[DFT-r2SCAN] Ag2Au6InSb [C2]: E_f = -0.05 eV atom⁻¹
[MS-B86bl] CdCu4Ni [P4/mmm] (remark: doubtful: it includes the strain energy of another functional's geometry): E_f = 0.07 eV atom⁻¹